Simulation summary

compound; theory; remark; density ρ [g/cm^3]
a-Ge46Te41Se13 (at.%); r2SCAN+rVV10; a learned potential made the glass; 5.30